| Compound | Method | Energy from the start [eV] |
|---|---|---|
| Si: the Si(001) surface with 1 B, 1 P and 1 H added, and 1 Si removed, structure c95707 | PBEsol | -0.14 |